First-principles data

cubic perovskite TiCdO3 | DFT (LDA) (remark: doubtful: it includes the strain energy of another functional's geometry) | total energy with respect to the Pna21 structure: 204.8 meV/atom
ordered Mg0.5Zn0.5O [R-3m] | PBEsol+D3(BJ) (remark: doubtful: it includes the strain energy of another functional's geometry) | total energy with respect to the Pna21 structure: -52.07 meV/atom